Computed values

Compound & Symmetry & Case & Functional & Remark & Formation energy [eV] \\
\hline
CaFe2Ni3 & P6/mmm & neutral calcium self-interstitial, 36-atom cell, from the pure elements & SevenNet-0 (machine-learned potential) & - & 1.04 \\
AgCuIn2Se2Te2 & C2 & neutral tellurium vacancy, 32-atom cell, from the pure elements & DFT (r2SCAN) & - & 2.06 \\
Ta2WMoN4 & P2/m & neutral tantalum vacancy (site 2 of 2), 32-atom cell, from the pure elements & PET-OMat-S (machine-learned potential) & - & 2.30 \\
HPbOI & C2/m & neutral hydrogen vacancy, 32-atom cell, from the pure elements & PET-MAD-S 1.6 (machine-learned potential) & doubtful: it includes the strain energy of another functional's geometry & 1.77 \\
K2AgCuF6 & I4/mmm & neutral fluorine vacancy, 30-atom cell, from the pure elements & DFT (PBEsol) & - & 2.58 \\
Ta6CN2 & P-3m1 & neutral C-on-N antisite, 36-atom cell, from the pure elements & MACE-MPA-0 (machine-learned potential) & - & 0.75 \\
Ga6NP2As3 & C2 & neutral arsenic vacancy (site 3 of 3), 36-atom cell, from the pure elements & r2SCAN+D3(BJ)-ATM+SOC & doubtful: it includes the strain energy of another functional's geometry & 3.27 \\
Ta7NbN4 & P3m1 & neutral tantalum vacancy (site 6 of 7), 48-atom cell, from the pure elements & hybrid DFT (HSE06) & doubtful: it includes the strain energy of another functional's geometry & 2.55 \\